Simulation summary

[DFT-r2SCAN] Ca7Tl3N2 (Cmmm, #65): computed band gap = 0.0 eV